Computed values

Formula & Case & Functional & Remark & Reaction energy (from the separated reactants to the separated products) [eV] \\
\hline
OH-terminated amorphous HfO$_2$ (6.7 OH nm⁻²) & reaction [C3H4F3S]* + HfCl4 → Cl* + [C3H4F3S]HfCl3 at a full inhibitor layer of CF3C2H4SH (bound by CF3C2H4SH + OH* → C3H4SF3* + H2O; 3.3 per nm²), less one molecule per cell,, 1.19 nm² cell & HSE06-D3(BJ)//r²SCAN+rVV10 & not checked against measurements; one patch of a glass that a learned potential made & 0.69 \\